| crystal | space group | theory | result |
|---|---|---|---|
| cubic GaNi6La12 | Im-3 | r2SCAN | volume-normalized absorption cross section of a small nanosphere in water (400–700 nm) 18 μm²/μm³; volume-normalized absorption cross section of a small nanosphere in water (700–1350 nm) 4.4 μm²/μm³ |
| beta-PbAlO4B | - | r2SCAN | average atomic basin volume of lead from Bader analysis 23.6 Å^3; average atomic basin volume of aluminum from Bader analysis 3.2 Å^3; average atomic basin volume of boron from Bader analysis 1.6 Å^3; average atomic basin volume of oxygen from Bader analysis 13.5 Å^3 |
| orthorhombic UAuNaSe3 | Cmcm | r²SCAN+rVV10 shifted to the HSE06 gap | refractive index in the long-wavelength limit 2.69; optical permittivity ε_opt 7.21; refractive index n (λ = 589 nm) 3.02; long-wavelength birefringence 0.236; birefringence value (Δn) at λ = 589 nm 0.475; energy at which direct absorption first reaches 1 per micrometre 1.98 eV |
| monoclinic CoZrSc3 | C2/m | r2SCAN | heat of formation -0.08 eV atom⁻¹ |
| hexagonal SnGaBa | P6_3/mmc | r2SCAN | cell volume per atom 31.9 Å³ per atom |
| tetragonal IrU2C2 | I4/mmm | r2SCAN | volume-normalized absorption cross section of a small nanosphere in water (400–700 nm) 13 μm²/μm³; volume-normalized absorption cross section of a small nanosphere in water (700–1350 nm) 4.2 μm²/μm³ |
| tetragonal SnTi3 | I4/mmm | r2SCAN | computed VBM–CBM gap 0.00 eV |
| tetragonal Rh6Sr2P5 | I4/mmm | r2SCAN | ε_2 at 0.5 eV excluding the intraband (Drude) term 52; ε_2 at 0.75 eV excluding the intraband (Drude) term 22; ε_2 at 1 eV excluding the intraband (Drude) term 20; ε_2 at 1.25 eV excluding the intraband (Drude) term 21; ε_2 at 1.5 eV excluding the intraband (Drude) term 23; ε_2 at 2 eV excluding the intraband (Drude) term 14 |
| monoclinic BiK3Br6 | P2_1/c | r²SCAN+rVV10 | heat of formation -1.54 eV atom⁻¹ |
| monoclinic NiMnSi2 | Cm | r2SCAN | manganese electric field gradient (V_zz) -4.92 ×10²¹ V/m²; asymmetry parameter η of the Mn EFG tensor 0.75; Mn NQCC (absolute value) 39.3 MHz; highest zero-field quadrupole resonance frequency of the Mn nuclei 10.8 MHz; nickel electric field gradient (V_zz) -2.02 ×10²¹ V/m²; asymmetry parameter η of the Ni EFG tensor 0.02 |
| orthorhombic InAg6Sb | Pmm2 | r2SCAN | shear modulus G 25.4 GPa; tensile modulus 69.4 GPa; transverse contraction ratio 0.37; volumetric mass density 9.71 g/cm^3; bulk modulus (K) 88.1 GPa; elastic anisotropy (universal index) 0.22 |
| monohydrocalcite (CaCO3·H2O) | - | r²SCAN+rVV10 | density of states effective mass for electrons 0.87 mₑ; N_c at room temperature 2e+19 cm^-3; ΔE to next CB 0.32 eV; hole eff. mass 42 mₑ; valence-band density-of-states effective mass 19 mₑ; valence band effective density of states N_v at room temperature 2.1e+21 cm^-3 |